Calculated properties

ordered Mg<sub>0.5</sub>Cd<sub>0.5</sub>S (space group P3m1)
functional: PET-MAD-S 1.6 (machine-learned potential)
formation energy: -1.26 eV per atom